the dissociation of SnF(NH2)3⁻ into Sn(NH2)3 and F⁻ in the gas phase was studied in ωB97M-V//ωB97X-D3(BJ) (remark: not checked against measurements), where its fragmentation energy at 0 K equals 2.21 eV.

Within DFT (LDA), TiO2 (anatase, 8 f.u.) with La on 1 of the Ti sites and F on 1 of the O sites (minimum-energy arrangement among those tried, cell and ions relaxed to zero stress, Cm, a ≤ b along the undistorted anatase axes, single-domain state, fixed cell, 0 K) (remark: the same calculation in r2SCAN+rVV10 missed its lab check; functionals give different space groups; the cell is polar, so this may be a frozen ferroelectric's response) is found to have an effective dielectric constant along the b axis over a ±1 MV/cm field range of 74.0, an electric-field-induced polarisation in the b direction under 1 MV/cm of 6.47 μC/cm² and an energy stored per unit volume in a 1 MV/cm field parallel to b of 3.05 J/cm³.

Within r²SCAN+rVV10//rev-vdW-DF2, the reaction Ta(N(CH3)2)2(NH)* + H* → Ta(N(CH3)2)(NH)* + HN(CH3)2* on N-terminated ε-TaN(10-11) (remark: the same calculation in rev-vdW-DF2 missed its lab check; the saddle is only one stage's, and another may be higher; DFT didn't follow the whole path) is found to have an activation barrier with respect to the separately adsorbed reactants of 2.60 eV.

A surface Al atom (bonded to 6 Ru and 2 Al, and to O of the adsorbate; 0.1 Å above the adsorbate-free surface's top heavy atom) beside intact adsorbed AlMe2(OiPr) on pristine RuAl(110) (coverage 1.00 × 10¹⁴ cm⁻²) was studied in r²SCAN+rVV10 (remark: at best metastable, as a reacted form is lower), where its length of the shortest aluminum–ruthenium bond equals 2.60 Å, its maximum Al–Ru bond length equals 2.68 Å, its shortest Al–Al bond equals 2.98 Å, its longest Al–Al bond equals 2.99 Å and its aluminum–oxygen bond distance to the adsorbate equals 1.93 Å.